crystal & symmetry & case & method & result \\
\hline
Ba2TiPbO6 & Fm-3m, No. 225 & - & PBE & volume per atom 14.6 Å³/atom \\
TaNbSi2 & R-3m, No. 166 & - & MACE-MPA-0 (machine-learned potential) & lowest zone-center optical phonon frequency (negative if imaginary) 124.7 cm^-1 \\
Y2InGaO6 & P-6m2, No. 187 & - & PBEsol & volume per atom 13.4 Å³/atom \\
Sn2GeSi4 & R3m, No. 160 & biaxial ε∥ = -0.5%, (0001) plane & SevenNet-0 (machine-learned potential) & volume per atom 24.3 Å³/atom \\